Task: estimate the HSE result for a substitutional lithium impurity at the indium site (LiIn) in indium niobium oxide InNbO4 (P2/c, no. 13) (1-in-8 replacement).
Answer: a-axis lattice constant 4.826 Å, b-axis length 5.832 Å, c lattice constant 5.168 Å, average of the 6 shortest interatomic distances from the doping site 2.211 Å and relative change in volume per atom 0.895 %